a-SiOC with 9% C and no H, with a single Ni interstitial, +2 charge state, Fermi level at the middle of the gap, averaged over supercells using the most stable site in each by r²SCAN (remark: not checked against measurements; the glass is a bond-switching model) -> E_sol vs. bulk Ni 4.05 eV, E_sol vs. isolated Ni atom -0.54 eV
NNb2 (space group No. 162), osmium at an interstitial site (Os(i)) by optB86b-vdW on r2SCAN geometries (remark: not checked against measurements) -> E_sol(Os) vs. bulk Os 5.19 eV
Mo3Al (space group Pm-3n), K on Mo's site by PBEsol on r2SCAN geometries (remark: not checked against measurements) -> dissolution energy of K with elemental bulk K and Mo as reference states 6.84 eV
NbSi2 (space group P6222), Na on Si's site by r²SCAN (remark: not checked against measurements) -> dissolution energy of Na with elemental bulk Na and Si as reference states 3.19 eV
Ta4N3 (space group I4/mmm), interstitial Mn, vacancy-ordered rock-salt structure by optB86b-vdW on r2SCAN geometries (remark: not checked against measurements) -> E_sol(Mn) vs. bulk Mn 4.44 eV
NZr (space group No. 225), helium at an interstitial site (He(i)), lowest-energy site, He coordinated by 4 N and 4 Zr, relative to He gas by r²SCAN (remark: not checked against measurements) -> solution energy E_sol excluding zero-point energy 4.00 eV, ZPE-corrected solution energy 4.13 eV
V2AlC (space group P63/mmc), Cd on C's site by RPBE on r2SCAN geometries (remark: not checked against measurements) -> heat of solution of cadmium (references: bulk Cd, diamond-phase carbon) 8.58 eV
Si2Zr (space group No. 63), one P atom captured by the Si monovacancy, energetically preferred Si site, 2 Si and 6 Zr around P, vacancy creation energy counted, P supplied by P2 gas, removed Si transferred to its elemental reservoir by r2SCAN+rVV10 on rescaled r2SCAN geometries (remark: not checked against measurements) -> solution energy E_sol excluding zero-point energy -1.22 eV, solution energy with zero-point vibrational energy (ZPVE) evaluated at the r2SCAN level -1.19 eV
an extra In atom in amorphous La2O3, charge +2, Fermi level at mid-gap, mean over cells' lowest sites by PBEsol on r2SCAN geometries (remark: not checked against measurements; a learned potential made the glass; an electronic state is unsure; the glass settled further in some cells; this method may prefer other sites) -> E_sol vs. bulk In 0.39 eV, E_sol vs. isolated In atom -2.34 eV
WN (space group Pm-3m), interstitial Na by PBEsol on r2SCAN geometries (remark: not checked against measurements) -> E_sol(Na) vs. bulk Na 0.73 eV
RuTi (space group Pm-3m), Au on Ti's site, rich limits set by the pure elements or spontaneous vacancies, ignoring other compounds by RPBE on r2SCAN geometries (remark: not checked against measurements; may not be converged with the cell's size) -> solution energy of Au under Ru-rich conditions, relative to bulk Au 0.66 eV, solution energy of Au under Ti-rich conditions, relative to bulk Au 2.14 eV
an extra Si atom in amorphous Ir45Ta55, relaxed from the largest voids, mean over sites by RPBE on r2SCAN geometries (remark: not checked against measurements; a learned potential made the glass) -> E_sol vs. bulk Si -0.88 eV, solution energy at the saddle point of the lowest-barrier hop, relative to bulk Si 0.30 eV
Ni (space group No. 225), bromine at an interstitial site (Br(i)), FM, most stable site, μ_Br from Br2 gas by PBEsol on rescaled RPBE geometries (remark: not checked against measurements; the small cell strains the interstitial, raising its energy) -> solution energy E_sol excluding zero-point energy 6.10 eV, heat of solution with the ZPE correction calculated in RPBE 6.14 eV
TiSi2 (space group Fddd), interstitial Re by PBEsol on r2SCAN geometries (remark: not checked against measurements; it pushes an atom of Ti off its site) -> E_sol(Re) vs. bulk Re 3.10 eV
NTa (space group No. 189), nickel at an interstitial site (Ni(i)) by optB86b-vdW on r2SCAN geometries (remark: not checked against measurements; may not be converged with the cell's size) -> E_sol(Ni) vs. bulk Ni 5.50 eV
CHf (space group No. 225), fluorine at an interstitial site (F(i)), ground-state site, kick-out geometry with F on the C site, F neighbors: 6 Hf and 1 C, matrix C shifted off-lattice, F source gas: F2 by r2SCAN+rVV10 on rescaled r2SCAN geometries (remark: not checked against measurements) -> solution energy E_sol excluding zero-point energy 0.12 eV, solution energy with zero-point vibrational energy (ZPVE) evaluated at the r2SCAN level 0.14 eV